First-principles data

Task: estimate the r2SCAN+rVV10 result for the reaction [C4H9O3P]H* + Ru(EtCp)2 → [C4H9O3P]Ru(EtCp)* + EtCpH (Ru(EtCp)2 = bis(ethylcyclopentadienyl)ruthenium) at a full inhibitor layer of butylphosphonic acid (bound by BuPO3H2 + OH* → PC4H10O3* + H2O; 4.7 per nm²), less one molecule per cell, on a-Ta2O5 with a surface OH coverage of 4.7 per nm² (1.27 nm² cell) (remark: not checked against measurements; one patch of a glass that a learned potential made; the reference layer relaxed to a lower form; the separated products may be too high; the slab has a lower form).
Answer: reaction energy including product desorption, relative to the separated reactants 1.85 eV

Task: estimate the HSE result for interstitial O2 in a-InGaZnO with In:Ga:Zn = 2:3:1 (at a site beside a void where it rests at charge 0 as a triplet O2 molecule, with O bonded to no metal, and O bonded to no metal) (remark: a learned potential made the glass; not checked against measurements, and a related check on crystals missed; one site in one model).
Answer: (2-/0) defect level below the bottom of the conduction band 0.63 eV, (1-/0) defect level below the bottom of the conduction band 0.60 eV and (2-/1-) defect level below the bottom of the conduction band 0.66 eV

Task: estimate the ωB97M-V//ωB97X-D3(BJ) result for the gas-phase silylation Pt(CH2CHCH2)2 + Si2H6 → Pt(CH2CHCH2)(SiH3) + SiH3CH2CHCH2 (remark: not checked against measurements).
Answer: TS enthalpy at 298 K relative to separated reactants (singlet pathway, step 1 of 2) 39.9 kJ mol⁻¹

Q: What does r2SCAN-D4//ωB97X-D3(BJ) give for the gas-phase ion-pair formation e⁻ + GeCl3(NEt2) → GeCl2(NEt2)⁺ + Cl⁻ + e⁻ (remark: not checked against measurements)?
A: The thermodynamic threshold energy at 0 K is 7.37 eV.

Q: What does r2SCAN + harmonic transition-state theory give for a near-interfacial Ge DB with three back bonds to Si in a stack of SiO2 on strain-relaxed (001) Si0.75Ge0.25 (0.5 Å into the Si0.75Ge0.25 from interface 2, total charge 0, reaction: Ge• + H2 → Ge-H + H) (remark: one path at one site in one model; the released atom ends up bonded, not free; the reactants have a lower arrangement; only H's modes are counted, with one too many at the saddle; no tunnelling; the same calculation in HSE06 missed its lab check)?
A: The ratio of forward rate constants for H and D, kf(H)/kf(D), at 125 °C is 2.3 and the ratio of forward rate constants for H and D, kf(H)/kf(D), at 400 °C is 1.6.

Q: What does r2SCAN+rVV10//rev-vdW-DF2 give for Co(PF3)4 adsorbed on CoSi(100) exposing both Co and Si atoms (remark: the same calculation in rev-vdW-DF2 missed its lab check; some starts fell apart, so it may be short-lived; the slab's lower magnetic state isn't used)?
A: The ΔE_form (ref. Co(s), HF(g), PH3(g), H2(g)) is -9.17 eV.

Q: What does LAK on r2SCAN geometries give for an O atom (neighbours Zn at 1.89 Å (which has 3 O), Ga at 1.92 Å (4 O), Ga at 2.13 Å (5 O), In at 2.22 Å (5 O); 1.81 Å from the defect) at an O vacancy (charge +2; the missing O was bonded to 1 In, 1 Ga and 2 Zn; nearest metals Zn at 2.0 Å, Ga at 2.1 Å, Zn at 2.1 Å, In at 2.9 Å and Zn at 3.1 Å) in amorphous InGaZnO4 with a low mass density of 4.75 g cm⁻³ (remark: such values missed their lab check; a learned potential made the glass)?
A: The ¹⁷O quadrupolar coupling constant C_Q is -1.78 MHz and the electric field gradient asymmetry parameter is 0.76.

Task: estimate the r²SCAN result for polar orthorhombic (Pca21) ZrO2 with Ga on 3.12% of the cation sites and Ta on 3.12% of the cation sites (stress-free, one quasi-random Zr30GaTaO64 cell, single domain, axis 1 the long one and 3 along the polarization as counted from fluorite) (remark: not checked against measurements).
Answer: piezoelectric strain coefficient d33 -1.9 pm/V, piezoelectric strain coefficient d31 -5.9 pm/V, piezoelectric strain coefficient d32 -3.0 pm/V, piezoelectric strain coefficient d15 -5.0 pm/V, piezoelectric strain coefficient d24 9.8 pm/V and d33,f (clamped film, along c) -4.31 pm/V

Q: What does r2SCAN molecular dynamics give for a recoiling Ge atom in germanium (Ge) (space group Fd-3m) (bonded to 4 Ge, 144-atom cell at 0 K, kicked along [-1 0.19 0], 47° from pointing at a bonded neighbour, on a line that passes 1.5 Å from the Ge atom 4.5 Å ahead, one trajectory after a recoil of 20.6 eV)?
A: The time of maximum E_pot is 177.8 fs, the PKA displacement at the potential energy maximum is 4.18 angstrom and the minimum Ge–Ge distance reached in the cell is 1.91 angstrom.

Q: What does PBE0-D3(BJ) give for the gas-phase reaction HfCp2(NH2)2 → HfCp2(NH2) + NH2 (remark: not checked against measurements)?
A: The bond dissociation enthalpy (BDE) at 298 K is 346.8 kJ mol⁻¹ and the ΔrS(298 K, 1 bar) is 159 J/(mol K).

Task: estimate the r2SCAN ΔSCF on r2SCAN+rVV10 geometries result for a Zr atom (in C4H12N2Zr; bonded to 2 N, and to 2 O of the surface) of the adsorbed product of the step O-H* + O-Zr(NMe2)3* → (O)2Zr(NMe2)2* + HNMe2 (earlier: Zr(NMe2)4 binds at O-H and loses NMe2 as HNMe2) on amorphous SiO2 with 4.1 OH per nm² (coverage 0.69 per nm²) (remark: its lab check passed, but had no case like this; one small patch, and a learned potential made the glass; the surface is metastable, as it has a lower form; its calibration, in a metal, may not carry over; the product may have lower forms; less sure for a transition metal in a compound).
Answer: Zr 3d5/2 binding energy (referenced to the vacuum level of the adsorbate-free surface, calibrated to one measured line) 186.77 eV

Task: estimate the r2SCAN+rVV10//rev-vdW-DF2 result for the reaction chain-C6* → 2 CCC* on Al/Rh-terminated RhAl(110) (chain-C6: a chain of bare carbon atoms) (remark: not checked against measurements).
Answer: reaction energy at infinite separation of the adsorbed species 1.65 eV

Q: What does harmonic transition-state theory on RPBE//rev-vdW-DF2 give for CH2C(CH)OH(ads) → CHC(CH)OH(ads) + H(ads) on the Ni(111) surface?
A: The log10(kf/s⁻¹) at 200 °C is 8.8, the log10(kf/s⁻¹) at 300 °C is 9.6, the log10(kf/s⁻¹) at 400 °C is 10.2 and the log10(k_rev/s⁻¹) at 300 °C, per site at unit coverages is 7.9.

Task: estimate the r2SCAN+rVV10 result for the reaction Si-O + HF → Si-F + H-O of one molecule with one Si-O bond in OSG (SiCOH) with a Si-CH2-Si to Si-O-Si ratio of 1:3 (Si32C16O48H32 cell) (at one 1.63 Å bond picked as typical, with the attacked Si bonded to 4 O, and the leaving O to 2 Si at an angle of 144° to the bond, in the product) (remark: the glass is a bond-switching model).
Answer: separation between the Si under attack and the departing O 2.17 angstrom, d(Si–F) between the attacked atom and the F from the molecule 1.62 angstrom, F(molecule)–H(transferred) distance 3.19 angstrom and distance d(O–H) between the leaving and transferred atoms 0.98 angstrom

Task: estimate the HSE result for a defect pair of a nitrogen interstitial and an oxygen interstitial in 4H-silicon carbide (4H polytype, charge 0, spin 1/2, about Cs symmetry, nucleus: Si with 1 O at 1.81 Å, 1 N at 1.83 Å and 3 C at 1.88 to 1.92 Å, 1.83 Å from the atom with the most spin) (remark: this charge is never the stable one; the isotropic part lacks core polarization).
Answer: isotropic hyperfine interaction with the ²⁹Si nucleus 20.5 MHz and ²⁹Si anisotropic hyperfine parameter b (with A∥ = a + 2b) 0.87 MHz

Task: estimate the scalar-relativistic r2SCAN result for an isolated pair of neutral Ir and Bi atoms (lowest electronic state found, spin-unrestricted).
Answer: ⟨S**2⟩ at r = 0.45 Å 2.00, ⟨S**2⟩ at r = 0.5 Å 1.00, ⟨S**2⟩ at r = 0.6 Å 2.01, ⟨S**2⟩ at r = 0.7 Å 2.01, ⟨S**2⟩ at r = 0.8 Å 2.01 and ⟨S**2⟩ at r = 0.9 Å 2.01